{"compound": "BaNiCl6", "space_group": "R-3m", "method": "hybrid DFT (HSE06)", "calculated E_g^dir [eV]": 1.044, "median optical excitation energy [eV]": 3.037}
{"compound": "C4H12F4O2Se2Sn2", "space_group": "P-1", "system": "uniaxial strain ∥ [100]: -2.4%", "method": "HSE06+D3", "calculated E_g^dir [eV]": 5.100}
{"compound": "Ba2MgS2Br2", "space_group": "I4/mmm", "system": "+2.4% equibiaxial strain in (001)", "method": "r2SCANh", "calculated E_g^dir [eV]": 4.035}
{"compound": "InPS", "space_group": "C2/m", "method": "TASK", "calculated E_g^dir [eV]": 1.503}
{"compound": "NaClF6", "space_group": "R-3", "method": "PBEsol+D3", "calculated E_g^dir [eV]": 2.852}
{"compound": "gallium sesquioxide", "space_group": "Pnma", "system": "uniaxial strain ∥ [100]: +2.25%", "measured": "unstrained Ga2O3 (β, C2/m): smallest direct gap 4.9 eV (ARPES)", "method": "HSE06+D3(BJ)", "calculated E_g^dir [eV]": 3.444}
{"compound": "MgNb2O5", "space_group": "Cmcm", "method": "TM", "calculated E_g^dir [eV]": 0.265}
{"compound": "CaMgTi4O10", "space_group": "Amm2", "system": "-1% uniaxial strain along [001]", "method": "DD-r2SCANH", "calculated E_g^dir [eV]": 6.161}
{"compound": "CsKO8BrCl", "space_group": "R3m", "method": "evGW0@r2SCAN", "calculated E_g^dir [eV]": 8.671, "median optical excitation energy [eV]": 17.30}
{"compound": "BaBiCuTe3", "space_group": "Cmcm", "method": "B1WC", "calculated E_g^dir [eV]": 1.711}
{"compound": "SnTeS4", "space_group": "P-1", "system": "+1% biaxial strain in (100), no Poisson relaxation", "method": "HSE06+D3(BJ)", "calculated E_g^dir [eV]": 1.585}
{"compound": "C6H5ClN2O2", "space_group": "Pc", "system": "at a pressure of 2 GPa", "method": "revPBE0", "calculated E_g^dir [eV]": 3.054}
{"compound": "SnSb2Te4", "space_group": "R-3m", "system": "+1.5% strain along [1-100], no Poisson relaxation", "method": "evGW0@r2SCAN", "calculated E_g^dir [eV]": 0.421}
{"compound": "Ti4Ru6Bi2SbAs", "space_group": "Cm", "system": "-3% biaxial strain in the (001) plane", "method": "DFT (PBEsol)", "remark": "doubtful: the gap is so narrow that the bands may be crossed or inverted", "calculated E_g^dir [eV]": 0.232}
{"compound": "K3AsP2", "space_group": "C2/c", "system": "+1.6% uniaxial strain along [100]", "method": "DD-r2SCANH", "calculated E_g^dir [eV]": 1.612}
{"compound": "C8H6I2N2", "space_group": "Pca2_1", "method": "DD-r2SCANH", "calculated E_g^dir [eV]": 4.485}
{"compound": "Au2CdGeS4", "space_group": "Pmn2_1", "method": "PBE0", "calculated E_g^dir [eV]": 2.991, "median optical excitation energy [eV]": 6.787}
{"compound": "Hf2TiSiO8", "space_group": "P2/m", "method": "DD-RSH-CAM", "calculated E_g^dir [eV]": 5.033}
{"compound": "Ba3SrGe2O6", "space_group": "P-3m1", "method": "B1WC", "calculated E_g^dir [eV]": 3.286}
{"compound": "Pb3Sn3S4Se2", "space_group": "P3m1", "system": "-1% uniaxial strain along [11-20]", "method": "DFT (r2SCAN)", "remark": "doubtful: the cells may differ in a second way, such as a distortion that only some of them made, so their differences needn't come from the stated change", "calculated E_g^dir [eV]": 0.303}
{"compound": "HfZr3S3Se5", "space_group": "Cm", "system": "at a pressure of 4 GPa", "method": "EV93", "calculated E_g^dir [eV]": 0.438}
{"compound": "TiSiC2", "space_group": "P6_3mc", "system": "uniaxial strain ∥ [11-20]: +0.75%", "method": "HSE03", "calculated E_g^dir [eV]": 1.831}
{"compound": "KPH", "space_group": "P1", "system": "uniaxial strain ∥ [100]: -3%", "method": "GW (G0W0@r2SCAN)", "calculated E_g^dir [eV]": 3.556}
{"compound": "FrK2AgAu2Bi2", "space_group": "C2/m", "method": "r2SCAN0", "calculated E_g^dir [eV]": 2.069, "median optical excitation energy [eV]": 3.945}